DFT results

Within HSE06 on r2SCAN geometries, a Zn atom (bonded to 5 O; 2.90 Å from the defect) at an O vacancy holding two H (charge +2; as one H on metal and a hydroxyl; the missing O was bonded to 1 In, 1 Ga and 1 Zn; nearest metals In at 2.0 Å, Ga at 2.0 Å, Zn at 2.5 Å, Zn at 2.9 Å and Ga at 2.9 Å) in amorphous InGaZnO4 (cooled at 3 K/ps) (remark: such values missed their lab check; a learned potential made the glass) is found to have a ⁶⁷Zn NMR quadrupolar coupling parameter C_Q of -15.7 MHz.